Simulation summary

According to r2SCAN+rVV10//rev-vdW-DF2, the reaction Ru(CH2CHCH2)2(cod)* → Ru(cyclo[CCH2CH2CHCHCH2CH2CH])(CH2CHCH2)2* + H* on Ru(0001) (cod: 1,5-cyclooctadiene) (remark: the same calculation in rev-vdW-DF2 missed its lab check; it probably has a faster way to split) has an activation barrier from the adsorbed reactant of 0.66 eV and an energy of the transition state relative to the gas-phase reactant of -1.22 eV.
According to optB88-vdW//rev-vdW-DF2, hydrogen loss from adsorbed CHCHCHCHC (CHCHCHCHC* → CCHCHCHC* + H*) on the Ni/Si-terminated NiSi(010) slab with bulk axes b < a < c (remark: the same calculation in rev-vdW-DF2 missed its lab check; the surface itself rearranges) has an activation barrier from the adsorbed reactant of 1.38 eV.
According to RPBE//rev-vdW-DF2, SiBr₄_ads → SiBr₃_ads + Br_ads on silicon-terminated tetragonal MoSi₂(112) (remark: the reactant is unbound in this method, so this means little) has an activation barrier from the adsorbed reactant of 0.53 eV.
At the optB88-vdW//rev-vdW-DF2 level, the splitting of surface-bound HI into adsorbed hydrogen and iodine atoms on Co/Si-terminated CoSi(100) (remark: the same calculation in rev-vdW-DF2 missed its lab check; the saddle is mainly another motion than the bond's breaking) shows an activation barrier from the adsorbed reactant of 0.06 eV and an energy of the transition state relative to the gas-phase reactant of -0.71 eV.
At the r2SCAN+rVV10//rev-vdW-DF2 level, the reaction Ta(N(CH3)2)3(NH)* → Ta(N(CH3)2)3* + NH* on N-terminated ε-TaN(10-11) (remark: the same calculation in rev-vdW-DF2 missed its lab check; the saddle has no imaginary mode on a rigid slab) shows an activation barrier from the adsorbed reactant of 1.09 eV.
At the optB88-vdW//rev-vdW-DF2 level, CCHC* → CHC* + C* on Rh(211) (remark: the same calculation in rev-vdW-DF2 missed its lab check) shows an activation barrier from the adsorbed reactant of 1.21 eV.
At the optB88-vdW//rev-vdW-DF2 level, NH₃* → NH₂* + H* on Mo(110) precovered with 1.8 CH₂CHCH₂/nm² (A = 1.12 nm²) (remark: the same calculation in rev-vdW-DF2 missed its lab check on clean surfaces' barriers) shows an activation barrier from the adsorbed reactant of 0.73 eV, a reverse activation barrier from the separately adsorbed products of 1.71 eV and an energy of the transition state less that on the clean surface, both relative to the gas of 0.05 eV.
According to rev-vdW-DF2, the reaction SiI* → I* + Si* on Si-terminated NbSi2(10-12) (remark: this method missed its lab check; a pose with a barely broken bond is lower; the saddle is mainly another motion than the bond's breaking) has an activation barrier from the adsorbed reactant of 0.42 eV.
At the optB88-vdW//rev-vdW-DF2 level, CH₃CHCH* → CH₃CHC* + H* on Al/Co-terminated CoAl(110) (remark: the same calculation in rev-vdW-DF2 missed its lab check) shows an activation barrier from the adsorbed reactant of 0.36 eV.
According to RPBE//rev-vdW-DF2, the reaction chain-C6* → 2 CCC* on Ir(211) (chain-C6: a chain of bare carbon atoms) (remark: a much lower path may exist) has an activation barrier from the adsorbed reactant of 1.69 eV.
According to optB88-vdW//rev-vdW-DF2, IrH(PF₃)₂* → Ir(PF₃)₂* + H* on Al/Ir-terminated IrAl(110) (remark: the same calculation in rev-vdW-DF2 missed its lab check) has an activation barrier from the adsorbed reactant of 0.04 eV.
According to optB88-vdW//rev-vdW-DF2, the dissociation step *Hf(HCl)(NH₂)Cl₃ → *Hf(NH₂)Cl₃ + *HCl on the (100) facet of HfN terminated by both Hf and N (remark: the same calculation in rev-vdW-DF2 missed its lab check; the program warned about an electronic state; freeing the products takes more than this barrier; a reactant or product has no intact minimum) has an activation barrier from the adsorbed reactant of 0.22 eV.
According to optB88-vdW//rev-vdW-DF2, the reaction CH3NH* → CH3N* + H* on N/Ti-terminated TiN(100) (remark: the same calculation in rev-vdW-DF2 missed its lab check) has an activation barrier from the adsorbed reactant of 1.53 eV.
According to optB88-vdW//rev-vdW-DF2, the reaction Si(CH3)(N(C(CH3)(NCH3))(CH3))* → Me-amd* + SiCH3* on Cu(111) (Me-amd: N,N'-dimethylacetamidinate) (remark: the same calculation in rev-vdW-DF2 missed its lab check) has an activation barrier from the adsorbed reactant of 0.48 eV.
At the r2SCAN+rVV10//rev-vdW-DF2 level, CH₃N(CH₃)CCH₂* → CH₃N(CH₃)CCH* + H* on Al/Ni-terminated NiAl(110) (remark: the same calculation in rev-vdW-DF2 missed its lab check) shows an activation barrier from the adsorbed reactant of 0.81 eV.
According to rev-vdW-DF2, HCO(a) → CO(a) + H(a) on the Co(0001) facet (remark: this method missed its lab check; the saddle is mainly another motion than the bond's breaking) has an activation barrier from the adsorbed reactant of 0.18 eV.
At the r2SCAN+rVV10//rev-vdW-DF2 level, the surface reaction CHOH_ads → CH_ads + OH_ads on Mo₃Si(110), Si termination (remark: the same calculation in rev-vdW-DF2 missed its lab check) shows an activation barrier from the adsorbed reactant of 0.48 eV.
At the rev-vdW-DF2 level, the reaction Ir(acac)* → Ir(CH3C(O)CHC(CH2)O)* + H* on Si-terminated IrSi(011) (axes b < a < c) (acac: acetylacetonate) (remark: this method missed its lab check) shows an activation barrier from the adsorbed reactant of 0.68 eV.
At the rev-vdW-DF2 level, the reaction COOH* → CO2* + H* on Si-terminated NiSi2(111) (remark: this method missed its lab check) shows an activation barrier from the adsorbed reactant of 0.79 eV.
According to RPBE//rev-vdW-DF2, AlF₂I_ads → AlF₂_ads + I_ads on aluminum-terminated Al₃Ti(110) has an activation barrier from the adsorbed reactant of 0.22 eV and an energy of the transition state relative to the gas-phase reactant of -1.31 eV.
According to RPBE//rev-vdW-DF2, the surface reaction Ru(CO)₂_ads → Ru(CO)_ads + CO_ads on RuAl(100), Al termination has an activation barrier from the adsorbed reactant of 2.21 eV.
According to r2SCAN+rVV10//rev-vdW-DF2, Al(C₂H₅)₂Cl(ads) → Al(C₂H₅)Cl(ads) + C₂H₅(ads) on γ-TiAl(110) with Al termination (remark: the same calculation in rev-vdW-DF2 missed its lab check; the slab's lower magnetic state isn't used) has an activation barrier from the adsorbed reactant of 0.10 eV and an energy of the transition state relative to the gas-phase reactant of -1.57 eV.
According to r2SCAN+rVV10//rev-vdW-DF2, SiFI₂(ads) → SiI₂(ads) + F(ads) on Si-terminated RhSi(011) (MnP type, axes b < a < c) (remark: the same calculation in rev-vdW-DF2 missed its lab check; a lower path, on which other bonds change too, may exist) has an activation barrier from the adsorbed reactant of 0.59 eV.
According to optB88-vdW//rev-vdW-DF2, the reaction Cu(dmap)2* → Cu(dmap)* + dmap* on Al-terminated θ-CuAl2(001) precovered with 5.5 CH3 per nm² (1.83 nm² cell, dmap: 1-dimethylamino-2-propoxide) (remark: the same calculation in rev-vdW-DF2 missed its lab check on clean surfaces' barriers; the surface itself rearranges; the layer rearranges into a higher form than its reference, and a lower one may exist) has an activation barrier from the adsorbed reactant of 0.17 eV and an energy of the transition state relative to the gas-phase reactant of -3.79 eV.